DFT results

## triclinic AlSeTe3TlZn [P1]
HSE12 results
bulk modulus K: 31 GPa

## monoclinic ordered Ba1.5Sr0.5ZnAsSb [Pm]
GGA-PBEsol results
bulk modulus K: 28 GPa